{"formula": "Al(C4O4)(OH)·3H2O", "sg": "P-1, No. 2", "xc": "r2SCAN+rVV10", "C11 [GPa]": 29.0, "C12 [GPa]": 27.5, "C13 [GPa]": 35.1, "C22 [GPa]": 62.0, "C23 [GPa]": 32.6, "C33 [GPa]": 108}
{"formula": "Cu2AgIn", "sg": "Fm-3m, No. 225", "xc": "r²SCAN", "interband part of Im ε(ω) at a photon energy of 3 eV": 13, "interband part of Im ε(ω) at a photon energy of 5 eV": 3.9}
{"formula": "Nb5S2", "sg": "I4/mmm, No. 139", "xc": "r2SCAN+rVV10", "Re(ε) at 633 nm": -3.5, "imaginary part of the dielectric constant at a wavelength of 633 nm": 23}
{"formula": "MgRhPt", "sg": "Imma, No. 74", "xc": "r²SCAN", "density of states at the Fermi level with spin-orbit coupling [per eV per atom]": 0.51, "atomisation energy per atom including spin-orbit effects [eV per atom]": 4.48}
{"formula": "HfRh6Ga5", "sg": "Cmmm, No. 65", "xc": "r²SCAN", "⟨q_Bader⟩(Hf) [e]": 1.74, "⟨q_Bader⟩(Rh) [e]": -0.77, "⟨q_Bader⟩(Ga) [e]": 0.57}
{"formula": "VO(S2O7)(SO4)", "sg": "P-1, No. 2", "xc": "r2SCAN+rVV10", "modulus of rigidity (G) [GPa]": 17.6, "modulus of elasticity in tension [GPa]": 41.8, "Poisson ratio (ν)": 0.19, "calculated density [g cm⁻³]": 2.80, "bulk modulus [GPa]": 15.5, "universal anisotropy index A^U": 5.1}
{"formula": "La2NiAgZn", "sg": "P21/m, No. 11", "xc": "r²SCAN", "ρλ along the worst axis [×10⁻¹⁶ Ω m²]": 29.4}
{"formula": "V5Ru6Pd", "sg": "Immm", "xc": "r²SCAN", "per-atom electron population of the occupied V(3d) states": 3.8, "DOS-weighted average of E − EF over occupied V 3d states [eV]": -2.74, "per-atom electron population of the occupied Ru(4d) states": 7.3, "DOS-weighted average of E − EF over occupied Ru 4d states [eV]": -3.29, "per-atom electron population of the occupied Pd(4d) states": 9.2, "DOS-weighted average of E − EF over occupied Pd 4d states [eV]": -3.70}
{"formula": "CsSnPS4", "sg": "Pnma, No. 62", "xc": "HSE", "calculated minimum vertical gap between the valence and conduction bands [eV]": 2.61, "calculated band gap with SOC [eV]": 2.55, "calculated minimum direct band gap with spin-orbit coupling [eV]": 2.59}
{"formula": "V3O5F", "sg": "P-1, No. 2", "xc": "r2SCAN+U", "electron effective mass [mₑ]": 1.70}
{"formula": "CaNiGa", "sg": "Pnma, No. 62", "xc": "r²SCAN", "density of states at the Fermi level [per eV per atom]": 0.52}
{"formula": "Y2CuAl3", "sg": "P3m1", "xc": "r²SCAN", "density of states at the Fermi level [per eV per atom]": 0.37}